First-principles data

Crystal & Space group & Method & Result \\
\hline
SrCaRh$_3$Zn & R3m, No. 160 & GGA-PBEsol & density of states N(E) averaged over approximately E$_F$ ± 0.4 eV 0.881 states/eV per atom; highest Γ-point phonon frequency of the simulation cell 243.0 cm⁻¹; mixing energy relative to Sr$_2$Rh$_3$Zn and Ca$_2$Rh$_3$Zn in the R-3m structure 8.261 meV per atom \\
Hf$_6$ZrTiRh$_4$ & I4mm, No. 107 & HISS & density of states N(E) averaged over approximately E$_F$ ± 0.4 eV 0.458 states/eV per atom \\